- O vacancy near the SiO$_2$/4H-SiC(11$\bar{2}$0) interface, 2-coordinated site (all Si) in amorphous SiO$_2$, 1.7 Å away from interface 2: HISS (remark: one site in one model; one charge is only metastable; the carrier is trapped on other atoms nearby; the defect moves or rebonds away from this site; the same calculation in HSE06 missed its lab check) trap energy E$_T$ − E$_V$ for the -1/-2 transition, with E$_V$ of 4H-SiC 4.25 eV